A surface Pd atom (bonded to H and 9 Pd; level with the adsorbate-free surface's top heavy atom; one of 8 alike) beside reacted Si2H6 (split into 2 × SiH (on Pd) and 4 × H (on Pd)) on bare Pd(111) surface (coverage 0.95 × 10¹⁴ cm⁻²) was studied in PBEsol ΔSCF on r2SCAN+rVV10 geometries (remark: its lab check passed, but had no case like this; other products may be lower), where its Pd 3d5/2 binding energy (referenced to the Fermi level, calibrated to one measured line) equals 335.05 eV and its ΔBE(Pd 3d5/2) vs. the substrate peak equals -0.04 eV.